Within r2SCAN, cubic Sr3Ir4Al4 (#217) is found to have an Al quadrupolar coupling constant CQ (absolute value) of 14.0 MHz and a position of the highest-frequency peak in the aluminum NQR spectrum of 4.20 MHz.